{"formula": "gaseous HfEtCl2", "case": "name: dichloro(ethyl)hafnium", "xc": "binary-encounter-Bethe (BEB) theory on G0W0 levels//ωB97X-D3(BJ)", "remark": "not checked against measurements", "peak value of the total electron ionisation cross-section Q_ion [Å²]": 17.9, "electron energy at the peak of the ionisation cross section [eV]": 67}
{"formula": "polar orthorhombic (Pca21) Hf0.5Zr0.5O2 with Sr on 3.12% of the cation sites and compensating vacancies on 1.56% of the O sites", "case": "(111) film at -1% biaxial strain, one quasi-random Zr16Hf15SrO63 cell, uniform polarization reversal with the polar and spacer layers swapping roles", "xc": "HSE06 on r2SCAN+rVV10 geometries", "calculated band-gap energy (at the transition state) [eV]": 5.38}
{"formula": "amorphous multicomponent oxide with In, Ga and Zn cations in a mole ratio of 1:1:4", "case": "Zn atom (bonded to 4 O; 3.88 Å from the defect) at interstitial H (charge -1; as a hydroxyl; nearest metals Zn at 2.3 Å, Zn at 2.7 Å, Zn at 2.7 Å, Ga at 2.8 Å and In at 2.8 Å)", "xc": "r2SCAN meta-GGA", "remark": "such values missed their lab check; a learned potential made the glass; metals trap two of the electrons, and in HSE06 such forms are almost never as stable as charge +1; includes a lasting rearrangement of the glass", "QCC C_Q for Zn-67 [MHz]": 21.5, "electric field gradient asymmetry parameter": 0.45}
{"formula": "monoclinic HfO2", "sg": "P21/c", "case": "Sn on Hf's site next to interstitial N, in its lowest form at each charge", "xc": "DD-r2SCAN", "remark": "not checked against measurements", "(0/-) charge transition level above the VBM [eV]": 3.02, "rate of change with pressure of ET − EV for the (0/-1) level [meV/GPa]": 14, "d[EC − ε(0/-1)]/dP [meV/GPa]": -7}